Simulation summary

compound; symmetry; functional; result
trigonal Cs3LaNb2O8; P-3m1; r2SCAN + spin-orbit coupling; "energy separation of the spin-split valence bands 0.00 meV; k-linear spin-splitting coefficient of the valence band 0.00 eV Å; CB spin splitting 0.00 meV; CB spin-splitting coefficient α 0.00 eV Å"
Fe2HBr6; P-1; r2SCAN+U+rVV10; "shortest H–Br distance 1.50 Å; shortest Fe–Br distance 2.28 Å"